DFT results

* Fe6GeB2 (space group Immm), (111) surface: DFT-r2SCAN surface formation energy 1.85 J m⁻²
* (121)-oriented AsBePSi surface (space group I212121): DFT-r2SCAN surface formation energy 1.14 J m⁻²